Simulation summary

| formula | case | functional | remark | result |
|---|---|---|---|---|
| cubic LaH2 | r2SCAN-relaxed structure | HSE06 hybrid DFT | - | product ρλ of resistivity and mean free path (constant mean free path) 17.5 ×10⁻¹⁶ Ω m² |
| monoclinic HfO2 (P21/c) alloyed with Ce at 6.25% of the metal sites | +1% biaxial strain relative to the polar phase's (001) plane, lowest-energy orientation for this phase, one Hf30Ce2O64 SQS cell | r2SCAN meta-GGA | not checked against measurements | mean static permittivity (at fixed strain) 19.3; static permittivity normal to the film (at fixed strain, with its long axis along the film's normal and its twofold axis in the film's plane) 16.2; mean optical permittivity 4.71; lowest principal static permittivity (at fixed strain) 15.9; middle principal static permittivity (at fixed strain) 20.8; highest principal static permittivity (at fixed strain) 21.2 |